{"formula": "orthorhombic Ti3Pd3Ga2B", "sg": "Amm2, No. 38", "xc": "r2SCAN", "density of electronic states g(E) within roughly 0.2 eV on either side of the Fermi level [states/eV per atom]": 0.651}
{"formula": "Mg2SnPI3", "sg": "P4/mmm", "xc": "SevenNet-l3i5 (machine-learned potential)", "GH [GPa]": 24.95, "VRH Young's modulus [GPa]": 62.80, "elastic constant C11 [GPa]": 93.86, "elastic constant C12 [GPa]": 17.32, "elastic constant C13 [GPa]": 16.77, "elastic constant C33 [GPa]": 101.1}
{"formula": "tetragonal InS", "sg": "I4/mcm, No. 140", "case": "under an applied pressure of 2 GPa", "xc": "r2SCAN", "lattice parameter along the a axis [angstrom]": 7.686, "c-axis lattice parameter [angstrom]": 6.541, "density ρ [g/cm³]": 5.050, "nearest-neighbor distance averaged over all atoms [angstrom]": 2.681, "average first-shell bond length around the In site [angstrom]": 3.053, "experimental value": "InS (Pnnm) at ambient pressure: density = 5.18 g/cm³"}
{"formula": "tetragonal HfZrO4", "sg": "P-4m2, No. 115", "case": "-3% uniaxial deformation along [001]", "xc": "PBEsol", "lattice parameter along the a axis [angstrom]": 3.582, "c-axis lattice parameter [angstrom]": 4.999, "density ρ [g/cm³]": 8.639, "nearest-neighbor distance averaged over all atoms [angstrom]": 2.080, "shortest O nearest-neighbour distance [angstrom]": 2.075, "maximum first-shell bond length around oxygen [angstrom]": 2.085}